When aniline adsorbed on (0001) face of 4H-SiC with a single hydrogen atom on every outermost silicon (lateral cell area: 0.98 nm²) is calculated with r2SCAN+rVV10 (remark: on the hexagonally stacked one of this polytype's two terraces), the shortest distance from the molecule's C to the surface's H is 2.81 Å and the net Bader charge of the adsorbed molecule is 0.01 e. We ran r2SCAN+rVV10 on bis(ethylcyclopentadienyl)ruthenium adsorbed on a full inhibitor layer of dichlorodimethylsilane (bound by SiMe2Cl2 + H* → SiC2H6Cl* + HCl; 2.6 per nm²), less one molecule per cell, on amorphous Si3N4 film surface with NH2 and NH site densities of 4.3 and 4.3 nm⁻², respectively (lateral cell area: 1.16 nm²) (remark: one patch of a glass that a learned potential made; the slab has a lower form) and found that its shortest distance from the molecule's C to the surface's H is 2.31 Å, its height of the precursor's Ru above the undisturbed layer's top heavy atom is 1.3 Å and its net Bader charge of the adsorbed molecule is 0.00 e.